DFT results

According to r2SCAN+rVV10, a surface In atom (bonded to 5 O, and to Cl of the adsorbate; 1.2 Å below the adsorbate-free surface's top heavy atom) beside the adsorbed product of the step MoO2Cl2 → MoO2Cl* + Cl* on bixbyite In2O3 exposing an adsorbate-free (111) plane (adsorption density 0.56 nm⁻²) (remark: the product may have lower forms) has a shortest bond length In-O of 2.10 Å, a longest bond length In-O of 2.29 Å and a bond length In-Cl (to the adsorbate) of 2.80 Å.

At the r2SCAN+rVV10 level, a surface In atom (bonded to 4 O, and to Cl of the adsorbate; 1.2 Å below the adsorbate-free surface's top heavy atom) beside intact adsorbed ZrCl4 on InGaZnO4 (amorphous, bare surface) (adsorption density 0.86 nm⁻²) (remark: one small patch, and a learned potential made the glass) shows a shortest bond length In-O of 1.97 Å, a longest bond length In-O of 2.33 Å and a bond length In-Cl (to the adsorbate) of 2.57 Å.